Simulation summary

DFT (PBEsol) predicts that monolayer α-In2Se3-type Ga2Se2Te whose planes run Se, Ga, Te, Ga, Se from the bottom (relaxed starting from the polar arrangement, bottom metal 4-fold, top metal 6-fold coordinated) (remark: not checked against measurements; rough, as the gap is nearly or fully closed; the polar form is unstable; another form is lower than the polar one) has a thickness between its outer atomic planes of 6.66 Å, a height of the middle anion above the metals' mean of 0.384 Å, an out-of-plane 2D polarization (positive upward) of -8.02 pC/m and an electrostatic potential step (vacuum above minus below) of -0.906 V.